Simulation summary

clean monoclinic HfO2(-111) surface, surface Hf atom (bonded to 6 O, and to Cl of the adsorbate; 1.2 Å below the adsorbate-free surface's top heavy atom; one of 2 alike) beside the adsorbed product of the step HfCl3* → HfCl2* + Cl* (earlier: HfCl4 dissociates at its bond to Cl), areal coverage of 0.76 per square nanometer
functional: r2SCAN+rVV10
remark: the product may have lower forms
shortest bond length Hf-O: 2.02 Å
longest bond length Hf-O: 2.32 Å
bond length Hf-Cl (to the adsorbate): 2.70 Å